First-principles data

gaseous Pd(allyl)H (name: (allyl)hydridopalladium) was studied in G0W0@ωB97X-D3(BJ)//ωB97X-D3(BJ) (remark: not checked against measurements), where its binding energy of occupied level 7 counted down from the HOMO, degenerate levels counted once equals 14.0 eV, its binding energy of occupied level 8 counted down from the HOMO, degenerate levels counted once equals 15.3 eV, its binding energy of occupied level 9 counted down from the HOMO, degenerate levels counted once equals 16.9 eV, its binding energy of occupied level 10 counted down from the HOMO, degenerate levels counted once equals 19.2 eV, its binding energy of occupied level 11 counted down from the HOMO, degenerate levels counted once equals 22.2 eV and its binding energy of occupied level 12 counted down from the HOMO, degenerate levels counted once equals 25.7 eV.
gaseous BMe(OH) (name: hydroxo(methyl)boron) was studied in G0W0@ωB97X-D3(BJ)//ωB97X-D3(BJ) (remark: not checked against measurements), where its binding energy of occupied level 7 counted down from the HOMO, degenerate levels counted once equals 14.9 eV, its binding energy of occupied level 8 counted down from the HOMO, degenerate levels counted once equals 15.5 eV, its binding energy of occupied level 9 counted down from the HOMO, degenerate levels counted once equals 19.4 eV, its binding energy of occupied level 10 counted down from the HOMO, degenerate levels counted once equals 23.0 eV and its binding energy of occupied level 11 counted down from the HOMO, degenerate levels counted once equals 32.5 eV.